[r2SCAN+rVV10 with PBEsol's Born charges and ε∞] 8-formula-unit SrTiO3 perovskite supercell with 1 Zn substituted for Ti and 2 La for Sr, lowest arrangement found, stress-free, space group P1, pseudocubic axes a ≤ b ≤ c, single domain at 0 K and fixed strain (remark: this method missed its lab check; the cell is polar, so this may be a frozen ferroelectric's response; omits the quantum motion that keeps real SrTiO3 non-polar): lowest principal static permittivity = 104, middle principal static permittivity = 136, highest principal static permittivity = 205
[r2SCAN+rVV10 with PBEsol's Born charges and ε∞] perovskite CdTiO3, stress-free, space group Pna21, pseudocubic axes a ≤ b ≤ c, single domain at 0 K and fixed strain (remark: this method missed its lab check; the cell is polar, so this may be a frozen ferroelectric's response): lowest principal static permittivity = 112, middle principal static permittivity = 162, highest principal static permittivity = 226
[r2SCAN+rVV10 with PBEsol's Born charges and ε∞] (111) SrTiO3/CaHfO3 perovskite SL, 2 and 2 cation planes in turn, stress-free, space group R3, pseudocubic axes a ≤ b ≤ c, single domain at 0 K and fixed strain (remark: this method missed its lab check; the cell is polar, so this may be a frozen ferroelectric's response; omits the quantum motion that keeps real SrTiO3 non-polar): lowest principal static permittivity = 37.6, middle principal static permittivity = 39.0, highest principal static permittivity = 39.1
[PBEsol] perovskite (CaTiO3)_8 containing 3 substitutional Zr at Ti positions, one quasi-random cell, stress-free, space group P1, pseudocubic axes a ≤ b ≤ c, single domain at 0 K and fixed strain (remark: the same calculation in r2SCAN+rVV10 missed its lab check; the cell is polar, so this may be a frozen ferroelectric's response; r2SCAN+rVV10 overestimates undoped CaTiO3's permittivity): lowest principal static permittivity = 48.2, middle principal static permittivity = 71.2, highest principal static permittivity = 84.3
[PBEsol] TiO2 in its rutile form, (111) film strained 25% of the way to the lattice of MoO2, space group C2/c, the ideal rutile cell's axes a ≤ b, single domain at 0 K and fixed strain (remark: the same calculation in r2SCAN+rVV10 missed its lab check; undoped rutile TiO2 comes out much too soft): lowest principal static permittivity = 157, middle principal static permittivity = 211, highest principal static permittivity = 530
[LDA] Ga-doped rutile TiO2 with 2 Ga replacing Ti and 1 O vacancy per 8 formula units, lowest arrangement found, stress-free, space group Cm, the ideal rutile cell's axes a ≤ b, single domain at 0 K and fixed strain (remark: the same calculation in r2SCAN+rVV10 missed its lab check; functionals disagree on whether it's polar; the cell is polar, so this may be a frozen ferroelectric's response; undoped rutile TiO2 comes out much too soft): lowest principal static permittivity = 50.7, middle principal static permittivity = 81.8, highest principal static permittivity = 175
[PBEsol] rutile TiO2 with 2 Y for Ti and 1 W for Ti in 8 formula units, lowest arrangement found, stress-free, space group Imm2, the ideal rutile cell's axes a ≤ b, single domain at 0 K and fixed strain (remark: the same calculation in r2SCAN+rVV10 missed its lab check; the cell is polar, so this may be a frozen ferroelectric's response; undoped rutile TiO2 comes out much too soft): lowest principal static permittivity = 19.3, middle principal static permittivity = 41.7, highest principal static permittivity = 96.5
[r2SCAN+rVV10 with PBEsol's Born charges and ε∞] TiO2:La,Ta (rutile, 1 La_Ti + 1 Ta_Ti in 8 f.u.), lowest arrangement found, stress-free, space group P1, the ideal rutile cell's axes a ≤ b, single domain at 0 K and fixed strain (remark: this method missed its lab check; the rutile cell is partly reconstructed; the cell is polar, so this may be a frozen ferroelectric's response; undoped rutile TiO2 comes out much too soft): lowest principal static permittivity = 16.0, middle principal static permittivity = 48.3, highest principal static permittivity = 51.1